Simulation summary

* Si(100)-(2×1) surface with one NH2 and one H per dimer (all NH2 on the same side of the dimer row), etch step (*Si)2(*SiH)Si(NH2) + HBr(g) → (*Si)2(*SiH)SiBr + NH3(g) (HBr replacing NH2), cell area 1.18 nm²: r²SCAN+rVV10 (remark: this method missed its lab check on barriers; a higher saddle may lie on the way; a lower path may exist; the saddle covers only a later part of the step) E(TS) − E(adsorbed reactants) 0.53 eV, transition-state energy relative to the separated reactants -0.54 eV
* bare, unpassivated (100) TiN, surface Ti atom (bonded to 5 N, and to S of the adsorbate; level with the adsorbate-free surface's top heavy atom) beside reacted SOCl2 (split into OS (on Ti) and 2 × Cl (on Ti)), surface coverage 0.86 nm⁻²: r²SCAN ΔSCF on r²SCAN+rVV10 geometries (remark: its lab check passed, but had no case like this; its calibration, in a metal, may not carry over; other products may be lower) E_B(Ti 2p3/2) (E_F = 0, calibrated to one experimental line) 455.03 eV
* rutile tin(IV) oxide, nearest-neighbor Al_Sn–Ga_Sn pair, charge -1, spin 1/2, about Cs symmetry, nucleus: Sn with 6 O at 2.05 to 2.09 Å, 4.79 Å from the atom with the most spin, mean of 2 alike: r²SCAN on HSE06 geometries (remark: the isotropic part lacks core polarization) ¹¹⁹Sn isotropic hyperfine parameter 17.1 MHz, anisotropic ¹¹⁹Sn hyperfine coupling constant b (A∥ = a + 2b) -0.70 MHz
* m-zirconium oxide, nearest-neighbor La_Zr–Nb_Zr pair, charge +1, spin 1/2, about C1 symmetry, nucleus: Zr with 7 O at 2.03 to 2.32 Å, 2.23 Å from the atom with the most spin: hybrid DFT (HSE06) (remark: a lower, rearranged state exists; the isotropic part lacks core polarization) b(⁹¹Zr) (axial hf coupling, A∥ = a + 2b) -3.31 MHz
* beta-gallia, S_O, O sublattice position coordinated by 3 Ga atoms, mean separation 1.91 Å, total spin magnetization 1 μB (charge state +1), 0 μB (charge state 0): DD-r²SCAN (remark: one charge is never the lowest (negative U); such values missed their lab check) Franck–Condon shift d_FC in charge state +1, from the geometry of charge state 0 1.00 eV, S_HR in charge state +1, from the geometry of charge state 0 29, ħω_eff, charge state q = +1, along the +1/0 configuration coordinate 27 meV, Franck–Condon shift d_FC in charge state 0, from the geometry of charge state +1 1.11 eV, S_HR in charge state 0, from the geometry of charge state +1 31, ħω_eff, charge state q = 0, along the +1/0 configuration coordinate 29 meV
* the reaction 7/6 [Al(N(CH3)2)3]2(g) + TiI4(g) → TiAl(s) + 4/3 AlI3(g) + 7/2 HN(CH3)2(g) + 7/2 CH3NCH2(g): ωB97M-V with measured sublimation enthalpies and rev-vdW-DF2's formation energy of the solid (remark: this method missed its lab check) ΔH(298 K) of reaction 7.12 eV
* surface reaction CH3OH_ads → CH2OH_ads + H_ads on Mo(110) with 1.7 × 10¹⁴ cm⁻² of preadsorbed C6H6, supercell area of 1.75 nm²: harmonic transition-state theory on rev-vdW-DF2 (remark: this method missed its lab check on clean surfaces' barriers) log10 k_fwd (s⁻¹) at 200 °C 6.7, log10 k_fwd (s⁻¹) at 300 °C 7.7, log10 k_fwd (s⁻¹) at 400 °C 8.3, lg(k_rev/s⁻¹) at 300 °C, site-normalised, unit coverages 1.9
* H2O2 + Zr(OH)(OSiH3)3 reaction yielding Zr(OH)(OOH)(OSiH3)2 + SiH3(OH) in water, un-ionized molecules at 1 M in pure water, without explicit solvation: ωB97M-V/C-PCM//B3LYP-D4 (remark: checked against only a few measurements) reaction Gibbs energy Δ_rG at 25 °C 12.7 kJ/mol